[HSE06 on r²SCAN+rVV10 geometries] AlN, layered hexagonal, buckling suppressed by constraint, cation-site dopants Be (12.5%) and Ge (12.5%), zero external stress, random alloy modelled by one Al36Be6Ge6N48 SQS (remark: not checked against measurements): energy above the wurtzite phase = 289.5 meV per formula unit
[r²SCAN+rVV10] Si(100)-(2×1), with one Cl on each dimer atom, etch step Cl2(g) → Cl (on a further Si) + Cl (on a further Si and its neighbour Si), with the surface's Si-Si parted (the first reaction of Cl2 near the C-Si dimer bond of (*Si)2(*SiCl)CCl; C in place of the reacting Si atom), 1.18 nm² cell: vibrational zero-point correction to ΔE‡ with respect to the pre-reaction adsorption complex = -0.01 eV, vibrational zero-point correction to the saddle-point energy relative to the infinitely separated reactants = 0.00 eV, ZPE correction to the reactant adsorption energy = 0.01 eV, ZPE(product) − ZPE(separated reactants) = 0.04 eV
[DFT (r2SCAN)] NbC (Fm-3m), Zn migration by the vacancy mechanism, on C's site, paired with a vacancy of C: Bader charge of Zn in the lowest-energy configuration = -0.73 e, Zn magnetic moment in the lowest-energy configuration = 0 Bohr magnetons, relaxation volume Ω_rel of the lowest-energy state = 9.5 Å^3, nearest zinc-niobium separation in the lowest-energy state = 2.44 angstrom, nearest zinc-carbon separation in the lowest-energy state = 3.17 angstrom
[r²SCAN-D4/SMD//B3LYP-D4] H3O⁺-assisted Si–O scission of Si(NH2)(OH)2-OSiH3 (SiON cluster model) by H3PO4 in water, reactants plus 3 explicit H2O, preformed etchant complex conc. 1 M, associative mechanism (remark: this method missed its lab check; B3LYP-D4 and ωB97M-V disagree, so the saddle may be misplaced): effective activation Gibbs energy at 25 °C (maximum rise above the lowest preceding minimum, reactants included) = 53.5 kJ mol⁻¹, common logarithm of the transition-state theory (TST) rate per bond per second with 1 molar pre-associated etchant at 25 °C = 3.4
[DFT (r2SCAN)] B interstitial in a-W36Si14N50, initially placed in the largest voids and relaxed, averaged over sites (remark: a learned potential made the glass): q_Bader(B) at the energy minimum = 1.05 e, VB(B), relaxed site = 5.1 Å^3, magnetic moment of B at rest = 0 Bohr magnetons, nearest-neighbor distance of B in the relaxed structure = 1.58 angstrom
[r²SCAN on HSE06 geometries] alpha-aluminum oxide, substitutional hafnium on the aluminum site paired with an oxygen interstitial, charge +2, spin 1/2, about C1 symmetry, nucleus: O with 3 Al at 1.86 to 2.01 Å and 1 Hf at 1.99 Å, 2.37 Å from the atom with the most spin: ¹⁷O nuclear quadrupole coupling e²Qq/h = 2.34 MHz, site spin magnetisation (Voronoi-cell integration) = 0.031 electrons
[ωB97M-V//r²SCAN+rVV10] amorphous ZrF4, reaction ZrBr3* + F* + HBr(g) → ZrBr4* + HF(g) at a top Zr atom (originally bonded to 6 F), 1.39 nm² cell (remark: not checked against measurements; a state may be metastable; one site of one small amorphous model): ligand uptake energy (negative = exothermic) = 0.75 eV
[DD-PBE0 on HSE06 geometries] zinc-blende boron nitride, substitutional silicon on the boron site paired with a boron-site vacancy, charge +1, spin 3/2, about Cs symmetry, nucleus: Si with 4 N at 1.65 to 1.71 Å, part of the defect, 4.03 Å from the atom with the most spin (remark: the isotropic part lacks core polarization): isotropic hyperfine constant a(²⁹Si) = 3.65 MHz, A_dip(²⁹Si) (A∥ = A_iso + 2A_dip) = -0.35 MHz
[hybrid DFT (HSE06)] O vacancy with 2 N in place of 2 O beside it near the interface of orthorhombic HfO2(100) on amorphous SiO2, 0.7 Å deep in the o-phase HfO2, relative to interface 1 (remark: one site in one model; a metastable level; involves a charge at which two N have bonded as N2 or its anion; the defect moves or rebonds away from this site; includes a wider rearrangement of the stack; this method missed its lab check): Fermi energy, from the orthorhombic HfO2 VBM, at which charge states +5 and +4 are equally stable = 1.18 eV, Fermi energy, from the orthorhombic HfO2 VBM, at which charge states +3 and +2 are equally stable = 3.55 eV, Fermi energy, from the orthorhombic HfO2 VBM, at which charge states +2 and +1 are equally stable = 4.86 eV
[PBEsol ΔSCF on r²SCAN+rVV10 geometries] clean anatase TiO2(101), O atom (bonded to H and C; donating an H bond to O) of intact adsorbed acetic acid, adsorbed at a surface density of 0.86 × 10¹⁴ per cm² (remark: not checked against measurements): O 1s core-electron binding energy shift (ΔCEBE) relative to the O with bonded neighbours H and C in AcOH vapour = -1.21 eV
[DFT (r2SCAN)] amorphous In2O3, O atom (bonded to 4 In; 3.46 Å from the defect) at interstitial H (charge -1; as a hydroxyl; nearest metals In at 2.6 Å, In at 2.7 Å, In at 2.8 Å, In at 3.5 Å and In at 3.6 Å) (remark: not checked against measurements; a learned potential made the glass; the structure isn't a minimum in HSE06; it may ionize in a larger cell; metals trap two of the electrons, and in HSE06 such forms are almost never as stable as charge +1; includes a lasting rearrangement of the glass; without the cell's charged background, about 0.2 eV higher per unit of positive charge; with the core hole its sign may differ): initial-state oxygen 1s core-electron binding energy minus its mean value in the film without defects = 0.33 eV, O 1s binding energy shift in the initial-state approximation, relative to the same atom without the defect = 0.22 eV
[DFT (r2SCAN)] silicon vacancy (V_Si) in the vicinity of the Si(001)-HfO2 interface, 8.5 Å into the Si from interface 2, the lower (001) face of Si against HfO2, at a site bonded to 4 Si (remark: one site in one model; a nearby site is lower; a lower state of another sort isn't counted; the same calculation in HSE06 missed its lab check): U_eff (q = +1) = 0.39 eV, U_eff (q = 0) = 0.47 eV, U_eff (q = -1) = 0.34 eV, U_eff (q = -2) = 0.62 eV
[r²SCAN on r²SCAN+rVV10 geometries] TaN(100) (cubic, clean, distorted), C atom (bonded to 2 H and C, and to Ta of the surface; one of 2 alike) of intact adsorbed C2H4, adsorbed at a surface density of 0.65 × 10¹⁴ per cm² (remark: the thin slab distorts; the surface is metastable, as it has a lower form): Bader effective charge of carbon in the ground state = -0.33 e, QTAIM charge of C in the presence of the core hole, including the hole's charge = -1.14 e, Bader electrons gained by the adsorbate upon core-hole creation (overestimates the charge transfer) = 0.59
[r²SCAN+rVV10] iridium (100) surface, bare before adsorption, with 13.6 × 10¹⁴ N atoms/cm² adsorbed, lateral cell area of 1.18 nm² (remark: a rebuilt layer, which a real surface needn't reach): mean Bader charge of added N bonded to 3 Ir = -0.80 e, r(N-Ir), average bond length for added N atoms bonded to 3 Ir = 1.950 angstrom
[r²SCAN+rVV10] bare NiAl(110) surface, W atom (bonded to O and 4 Cl, and to Ni of the surface) of intact adsorbed WOCl4, adsorbed at a surface density of 1.08 × 10¹⁴ per cm² (remark: partly dissociated, with a bond stretched by over 18%): tungsten–oxygen bond length = 1.76 angstrom, min. W-Cl bond distance = 2.32 angstrom, maximum bond distance r_max(W–Cl) = 2.72 angstrom, bond length between adsorbate W and surface Ni = 2.51 angstrom, vertical position with respect to the top non-H surface atom prior to adsorption = 2.3 angstrom
[DFT (r2SCAN)] amorphous In-Ga-Zn-O (In:Ga:Zn = 4:1:1), O atom (bonded to 2 In and 1 Ga; 3.15 Å from the defect) at an O vacancy holding one H (charge +1; as H on metal; the missing O was bonded to 3 In; nearest metals In at 2.1 Å, In at 2.2 Å, In at 2.9 Å, In at 3.7 Å and In at 3.7 Å) (remark: not checked against measurements; a learned potential made the glass; without the cell's charged background, about 0.2 eV higher per unit of positive charge; with the core hole its sign may differ): initial-state oxygen 1s core-electron binding energy minus its mean value in the film without defects = -0.47 eV, O 1s binding energy shift in the initial-state approximation, relative to the same atom without the defect = -0.03 eV
[rev-vdW-DF2] (100) face of bare copper, ordered monolayer of the alcohol C10H5F17O (R-OH → RO* + ½ H2, R = 1H,1H,2H,2H-perfluorodecyl), 2.25 × 10¹⁴ molecules/cm², 1 per cell (remark: this kind of calculation missed its lab check; such changes were mostly too negative): work-function modification Δϕ due to the coating = -0.51 eV
[harmonic transition-state theory on r²SCAN+rVV10//rev-vdW-DF2] reaction Ru(dmbd)(CO)3* → Ru(dmbd)(CO)2* + CO* on Ru(0001) precovered with 7.5 NH per nm², 1.59 nm² cell, dmbd: 2,3-dimethylbutadiene (remark: the same calculation in rev-vdW-DF2 missed its lab check on clean surfaces' barriers; the layer has a lower arrangement that the search missed; may be too fast, as any rise to the separated fragments isn't counted): log10(reaction probability per collision from the gas) at 300 °C, site blocking by the layer ignored = 0.0
[LC-ωPBE-D3(BJ)/SMD//B3LYP-D4] Ge wet-etch step modeled by Ge-Ge cleavage of the GeH2(GeH3)-GeH3 cluster with F⁻(aq), 1 M etchant, +4 explicit H2O, direct reaction, no adduct formed (remark: this method missed its lab check; ωB97M-V's barriers for Ge and SiGe are far above those from measured etch rates): effective activation Gibbs energy at 25 °C (maximum rise above the lowest preceding minimum, reactants included) = 166.6 kJ mol⁻¹, log10 of the per-bond transition state theory rate in s⁻¹ at 25 °C in 1 M etchant = -16.4
[PBEsol on HSE06 geometries] SiO2/Si(001), regular Si-Si bond with added F (charge +1; 0.2 Å into the amorphous SiO2 from the interface; nearest its centre are F at 0.1 Å, Si at 1.7 Å and Si at 1.7 Å) in a stack (remark: atoms' shifts narrowly missed their lab check; one small model of the interface): defect-induced ΔEB(Si 2p) (initial state, one atom 1.7 Å from the defect center, lower of 2 distinct values there) = 1.63 eV, initial-state contribution to the defect-induced Si 2p binding-energy shift ΔEB of an individual atom 1.7 Å from the defect center (algebraically higher of 2 distinct shifts at that distance) = 1.82 eV, change in initial-state O 1s binding energy caused by the defect at one atom 2.4 Å from its centre = 1.00 eV, change in initial-state O 1s binding energy caused by the defect at one atom 2.5 Å from its centre = 1.01 eV, defect-induced ΔEB(O 1s) (initial state, one atom 2.6 Å from the defect center, lower of 2 distinct values there) = 0.70 eV, initial-state contribution to the defect-induced O 1s binding-energy shift ΔEB of an individual atom 2.6 Å from the defect center (algebraically higher of 2 distinct shifts at that distance) = 0.93 eV
[DFT (r2SCAN)] amorphous In-Zn oxide (In:Zn = 1:5), Zn atom (bonded to 5 O; 3.75 Å from the defect) at an O vacancy (charge 0; the missing O was bonded to 1 In and 3 Zn; nearest metals Zn at 1.7 Å, Zn at 1.9 Å, Zn at 2.0 Å, In at 2.6 Å and Zn at 3.1 Å) (remark: such values missed their lab check; a learned potential made the glass; it may ionize in a larger cell): ⁶⁷Zn quadrupolar coupling constant C_Q = -21.0 MHz, quadrupolar asymmetry = 0.37
[DFT (r2SCAN)] cubic Ga7AlAs8 (#216), substitutional cobalt on the gallium site, ordered alloy, Wyckoff position 4a, coordinated by 4 As at an average distance of 2.46 Å: unpaired electron number in the q = 0 state = 2, unpaired electron number in the q = -1 state = 3, local magnetic moment on the Co atom in charge state 0, within its PAW sphere = 1.95 Bohr magnetons, local magnetic moment on the Co atom in charge state -1, within its PAW sphere = 2.18 Bohr magnetons
[PBE0-D3(BJ)//ωB97X-D3(BJ)] gas-phase dissociative ionization e⁻ + BMe2(hfac) → BMe(hfac) + CH3⁺ + 2 e⁻, hfac: hexafluoroacetylacetonato (remark: not checked against measurements): thermochemical threshold at 0 K = 11.56 eV
[hybrid DFT (HSE06)] Ge DB with Ge_2O backbonding near the GeO2/Ge(001) interface, 0.9 Å into the Ge from interface 1, total charge 0, reaction: Ge-H + NH3 → Ge-NH2 + H2 (remark: one path at one site in one model; the bonds that change differ from those named; an end point may not be fully relaxed; may include a change elsewhere in the stack; more than one step, with one saddle converged; not checked against measurements): energy at the top of the reaction barrier, taking the isolated uncharged passivated site plus NH3 in vacuum as zero = 2.23 eV
[harmonic transition-state theory on r²SCAN+rVV10//rev-vdW-DF2] Ni(CH2CHCH2)2* ⟶ Ni(CH2CHCH2)* + CH2CHCH2* on Ni/Si-terminated NiSi(111) with a N(CH3)2 areal density of 2.6 per nm², simulation cell of 1.16 nm² in the surface plane (remark: the same calculation in rev-vdW-DF2 missed its lab check on clean surfaces' barriers; the layer rearranges into a higher form than its reference, and a lower one may exist; any barrier to entering the layer is left out; no saddle was found on the path; may be too fast, as any rise to the separated fragments isn't counted): log10(reaction probability per collision from the gas) at 300 °C, site blocking by the layer ignored = 0.0
[ωB97M-V/SMD//B3LYP-D4] aqueous SiF3-C(SiH3)3 + F⁻ reaction (Si-C cleavage, SiC or SiCO cluster model), 3 additional explicit water molecules, 1 M etchant, associative mechanism (remark: this method missed its lab check): G(reactant complex) − G(separated reactants) at 25 °C = 37.6 kJ mol⁻¹, ΔG(INT1, adduct) at 25 °C relative to separated reactants = -19.3 kJ mol⁻¹, ΔG(separated reactants → transition state 2) for forming the Si–O bond at 25 °C = -4.9 kJ mol⁻¹, ΔG(IM2) relative to isolated reactants (adduct, T = 25 °C) = -11.5 kJ mol⁻¹, INT3 free energy at 25 °C referenced to infinitely separated reactants (after bond scission, with a new group on the reaction center) = 62.6 kJ mol⁻¹, G_rel of the 4th TS (3 hydrogen transfers, 25 °C, zero at separated reactants) = 66.7 kJ mol⁻¹
[ωB97M-V//r²SCAN+rVV10] α-AlF3(01-12) at its fivefold-coordinated site, ligand transfer F* + SiCl4 → Cl* + SiFCl3, which hands Cl to a top Al atom (originally bonded to 5 F), lateral cell area of 1.92 nm² (remark: not checked against measurements): ΔE of the deepest bound state found vs. the separated reactants = -1.36 eV
[binary-encounter-Bethe (BEB) theory on G0W0 levels//ωB97X-D3(BJ)] gaseous MoCl5(py), name: pentachloro(pyridine)molybdenum (remark: not checked against measurements): total electron-impact ionization cross section at 10 eV = 0.0695 Å², total electron-impact ionization cross section at 12 eV = 1.45 Å², total electron-impact ionization cross section at 15 eV = 6.13 Å², total electron-impact ionization cross section at 20 eV = 14.5 Å², total electron-impact ionization cross section at 30 eV = 25.8 Å², total electron-impact ionization cross section at 50 eV = 34.6 Å²
[HSE06 on r²SCAN geometries] amorphous In-Zn oxide (In:Zn = 2:1), O atom (bonded to 2 In and 2 Zn; 2.84 Å from the defect) at an O vacancy holding one H (charge +1; as H on metal; the missing O was bonded to 3 In; nearest metals In at 2.1 Å, In at 2.2 Å, In at 2.5 Å, Zn at 3.1 Å and Zn at 3.1 Å) (remark: such values missed their lab check; a learned potential made the glass): NQCC C_Q for ¹⁷O = 3.07 MHz
[PBE0-D3(BJ)/SMD//B3LYP-D4] aqueous Ge-O scission with H3PO4 as the etching species (GeCl(OH)2-OGeH3 cluster for GeO2), 3 additional explicit water molecules, 1 M etchant, associative mechanism (remark: this method missed its lab check): effective activation Gibbs energy at 25 °C (maximum rise above the lowest preceding minimum, reactants included) = 25.2 kJ mol⁻¹, log10 of the per-bond transition state theory rate in s⁻¹ at 25 °C in 1 M etchant = 8.4
[PBEsol on rescaled r²SCAN geometries] cubic RuAl (ruthenium aluminide) (#221), unsupported Ø 1.56 nm nanowire with [111] axial orientation, made, wire stoichiometry Al37Ru37, 74 atoms in the 1D unit cell, temperature 300 K, axial current flow (remark: not checked against measurements; functionals differ widely on its moments): conductivity relative to bulk at the same constant relaxation time = 0.114
[transition-state theory on HSE06//r²SCAN+rVV10 with r²SCAN+rVV10's prefactor] a single Ag adatom on bare MgO(100) (remark: the same calculation in r2SCAN+rVV10 missed its lab check on barriers; only a scale, as the barrier is under 3 kT): Γ_hop per path in the easiest direction at 400 °C = 5.7e+10 s⁻¹